Computed values

Ca$_4$MgTe$_2$S$_3$ (No. 44) by MS-PBEl -> formation enthalpy -1.8 eV atom⁻¹
Al3PAs2 (P3m1), at 6 GPa by r²SCAN -> softest optical mode frequency at q = 0 (negative if unstable) 67.53 cm⁻¹, average lattice thermal conductivity at room temperature 62.56 W m⁻¹ K⁻¹, phonon thermal conductivity perpendicular to the c-axis at room temperature 67.77 W m⁻¹ K⁻¹, phonon thermal conductivity along the c-axis at room temperature 52.13 W m⁻¹ K⁻¹, isotropic average of the lattice thermal conductivity tensor at room temperature in the absence of isotopic disorder 62.56 W m⁻¹ K⁻¹
layered LiNbO$_2$, +3% uniaxial strain along [11-20], other dimensions held by r²SCAN -> strain energy per atom 10.94 meV/atom, stress along the uniaxial loading direction (positive for tension) 12.42 GPa
GaAl$_3$N$_3$As (No. 8) by LAK -> DOS near E$_F$ (about ±0.2 eV) 0.061 states/eV per atom